A substitutional Br impurity at the O site in rutile VO2 (1-in-16 replacement) was studied in HSE06, where its cell spin magnetic moment equals 9 Bohr magnetons and its largest local spin magnetic moment μ_spin equals 1.376 Bohr magnetons.